At the GGA-PBEsol level, VO2 (space group I41/amd) shows a density of states within about 0.2 eV of the Fermi level of 0.626 states/eV per atom and a spin polarisation near the Fermi level of 94.71 %.

According to WC, In3NPAs (space group P3m1) has a density of states within about 0.2 eV of the Fermi level of 0.123 states/eV per atom.